{"compound": "monoclinic ordered Mg0.2Zn0.8Se0.8Te0.2", "space_group": "Cm, No. 8", "method": "hybrid DFT (HSE06)", "theoretical largest E_g near the Fermi energy [eV]": 2.227, "theoretical HOMO-LUMO energy gap ΔE_HL [eV]": 2.227}
{"compound": "ZrBrCl", "system": "Se replacing Cl (SeCl) in a sheet, Se doping level: 25%", "method": "HISS", "theoretical HOMO-LUMO energy gap ΔE_HL [eV]": 0.798, "M_tot per cell [μ_B]": 1, "maximum site-projected spin moment [μ_B]": 0.545}
{"compound": "tetragonal LaFeSn3(1 0 0)", "space_group": "I4mm, No. 107", "system": "7.0 Å thick layer", "method": "DFT (PBEsol)", "magnetic moment [μB per atom]": 0.37}
{"compound": "Al5PAs2Sb2", "space_group": "R3m", "system": "neutral Cu interstitial, 40-atom cell", "method": "revM06", "theoretical HOMO-LUMO energy gap ΔE_HL [eV]": 0.000}
{"compound": "tetragonal IrRhGe4", "space_group": "I41/amd, No. 141", "method": "r²SCAN-L", "remark": "doubtful: it includes the strain energy of another functional's geometry", "formation energy per atom [eV per atom]": -0.19}
{"compound": "tetragonal Zr2N2O", "space_group": "I4/mmm, No. 139", "method": "r²SCAN+rVV10", "theoretical lowest direct band-gap energy E_dir [eV]": 2.395}
{"compound": "W2RuIr4Cu", "space_group": "P3m1", "method": "r²SCAN+SOC", "average DOS within approximately ±0.2 eV of the Fermi level [states/eV per atom]": 0.702}
{"compound": "hexagonal La3Co3Sb(0001)", "space_group": "P63/m, No. 176", "system": "4.2 Å thick layer", "method": "DFT (r2SCAN)", "magnetic moment [μB per atom]": 0.00}
{"compound": "monoclinic IrPdSi2", "space_group": "P21/m, No. 11", "method": "PET-OMat-S (machine-learned potential)", "bulk modulus B_0 [GPa]": 174}
{"compound": "tetragonal Sc2CuGa2", "space_group": "P4/mbm, No. 127", "system": "neutral Sc-on-Ga antisite defect (ScGa), 30-atom host supercell", "method": "DFT (r2SCAN)", "mean radial displacement of the defect's first coordination shell (positive outward) [Å]": 0.099, "maximum host-atom displacement [Å]": 0.272}
{"compound": "orthorhombic Mg3NiO4", "space_group": "Cmmm, No. 65", "method": "DFT (r2SCAN)", "formation energy per atom [eV per atom]": -2.52}
{"compound": "Cs2NaNbOF5", "space_group": "I4mm", "system": "neutral Na interstitial, 30-atom cell, from the pure elements", "method": "DFT (r2SCAN)", "defect formation enthalpy ΔH_f [eV]": 1.66}
{"compound": "monoclinic In2Ga2SnO8", "space_group": "C2/m, No. 12", "system": "neutral O vacancy (VO) (next to 3 Ga and 1 In), 39-atom supercell, elemental reference states", "method": "DFT (r2SCAN)", "defect formation enthalpy ΔH_f [eV]": 4.30}
{"compound": "orthorhombic La2Rh2Au(1 1 0)", "space_group": "Cmmm, No. 65", "system": "7.6 Å thick layer", "method": "hybrid DFT (HSE06)", "remark": "doubtful: it includes the strain energy of another functional's geometry", "surface formation energy [J/m^2]": 1.12}
{"compound": "orthorhombic Sr2Pd4GeAs3", "space_group": "C222, No. 21", "method": "DFT (r2SCAN)", "lattice parameter a [Å]": 6.232, "b lattice parameter [Å]": 6.235, "c-axis lattice parameter [Å]": 10.23}
{"compound": "monoclinic Sr3SeTe2", "space_group": "C2/m, No. 12", "system": "S replacing Se (SSe), 1 in every 5 substituted", "method": "DFT-LDA", "remark": "doubtful: it includes the strain energy of another functional's geometry", "substitutional energy [eV]": -0.24}